Calculated properties

MgTiPd (space group P4/nmm), neutral palladium-on-titanium antisite defect, 54-atom cell, from the pure elements | HSE (remark: doubtful: it includes the strain energy of another functional's geometry) | ΔEf 0.34 eV
Hf4ZrTiN6 (space group P3), neutral nitrogen monovacancy, 36-atom cell, from the pure elements | GGA-PBEsol | ΔEf 3.43 eV
Zr8C4O (space group P-4m2), neutral Zr interstitial, 26-atom cell, from the pure elements | GGA-PBEsol | ΔEf 4.80 eV
CoCNO2H5Cl2 (space group C2/c), neutral chlorine monovacancy, 48-atom cell, from the pure elements | r²SCAN (remark: doubtful: it includes the strain energy of another functional's geometry) | ΔEf 3.01 eV
FeCoPt2 (space group I4/mmm), neutral boron at an interstitial site, 32-atom cell, from the pure elements | SOGGA11 (remark: doubtful: it includes the strain energy of another functional's geometry) | ΔEf 0.72 eV
KLiMgO2 (space group C2/m), neutral lithium-on-potassium antisite defect, 30-atom cell, from the pure elements | SevenNet-l3i5 (machine-learned potential) | ΔEf -0.21 eV
SrAuBi (space group F-43m), neutral strontium monovacancy, 24-atom cell, from the pure elements | AM05 (remark: doubtful: it includes the strain energy of another functional's geometry) | ΔEf 3.13 eV
Ba2Ga3Al4Ge (space group P-4m2), neutral gallium monovacancy (4-fold site), 40-atom cell, from the pure elements | GGA-PBEsol | ΔEf 1.23 eV
SrVZnF6 (space group P312), neutral fluorine monovacancy, 27-atom cell, from the pure elements | r²SCAN | ΔEf 5.62 eV
KAuS3 (space group C2/c), neutral sulfur monovacancy (4-fold site), 30-atom cell, from the pure elements | MS1 (remark: doubtful: it includes the strain energy of another functional's geometry) | ΔEf 0.31 eV
Zn2GeSiN4 (space group I-42m), neutral silicon-on-germanium antisite defect, 40-atom cell, from the pure elements | MACE-MPA-0 (machine-learned potential) | ΔEf -2.05 eV
Ca3TaO6 (space group R-3), neutral tantalum monovacancy (site 2 of 2), 40-atom cell, from the pure elements | MACE-MPA-0 (machine-learned potential) | ΔEf 11.39 eV